Calculations on Ga₄AlN₃As₂ (Cm) with r2SCAN+SOC (remark: doubtful: it includes the strain energy of another functional's geometry) yield a ΔE_f of -0.5 eV per atom.
Calculations on the Ru-Ni-Cu compound RuNi₂Cu₂ (Imm2) with PBEsol yield a ΔE_f of 0.1 eV per atom.
Calculations on L10 MnNi with PBEsol (remark: doubtful: it relaxed to a cell whose proportions differ from the given one's by over 8%) yield a ΔE_f of -0.1 eV per atom.
With PBEsol, we obtain for the Ir-Co-Cu-Ni compound Ir₂Co₈CuNi (C2) a ΔE_f of 0.1 eV per atom.
Calculations on SiH₂F₂ (C2/c) with HSE06+D3(BJ) (remark: doubtful: it includes the strain energy of another functional's geometry) yield a ΔE_f of -1.6 eV per atom.
Calculations on Zn6LaSc (P4/mmm) with r2SCAN yield a ΔE_f of -0.3 eV per atom.
With PET-OMat-S (machine-learned potential), we obtain for TaMoAsP (Imm2) a ΔE_f of -0.6 eV per atom.
With PBEsol, we obtain for Sr2AgCuS2F2 (P-4m2) a ΔE_f of -2.1 eV per atom.
Calculations on lutetium ruthenium oxide (Lu₂Ru₂O₇) (Fd3̄m) with rSCAN (remark: doubtful: it includes the strain energy of another functional's geometry) yield a ΔE_f of -2.5 eV per atom.
Calculations on titanium platinum silicide (TiPtSi) (P6̄2m) with optPBE-vdW yield a ΔE_f of -0.9 eV per atom.
With PBEsol, we obtain for Ca₂LaYCu₂Se₆ (Pm) a ΔE_f of -1.5 eV per atom.
With PET-MAD-S 1.6 (machine-learned potential), we obtain for the Mg-Pd-Ag compound MgPd₅Ag₂ (I4/mmm) a ΔE_f of -0.3 eV per atom.